Simulation summary

Q: What does rev-vdW-DF2 give for AlH₂(N(CH₃)₂)* → AlH(N(CH₃)₂)* + H* on Al/Ni-terminated NiAl(110) (remark: this method missed its lab check)?
A: The activation barrier from the adsorbed reactant is 0.14 eV and the energy of the transition state relative to the gas-phase reactant is -2.25 eV.

Q: What does BEEF-vdW on rev-vdW-DF2 geometries give for an ordered monolayer of the alkyne C10H18 (R-C≡CH → RCC* + ½ H2, R = octyl) on bare Mo(110) (remark: this kind of calculation missed its lab check)?
A: The packing density with the lowest energy per molecule (out of 3.58, 4.09 and 4.77) is 3.58 molecules/nm².